DFT results

With B3LYP-D4/C-PCM with no outer waters, we obtain for [Pb(C3H4N2)2(H2O)2]²⁺ in aqueous solution (distorted seesaw, singlet, ligand bound by 2 ring N, protonated at ring N ×2; ligand, in any protonation state: imidazole) a shortest bond length from Pb to the ligand's ring N of 2.419 Å, a longest bond length from Pb to the ligand's ring N of 2.427 Å, a length of the shortest Pb–OH₂ bond of 2.613 Å and a maximum Pb–O distance to coordinated water of 2.629 Å.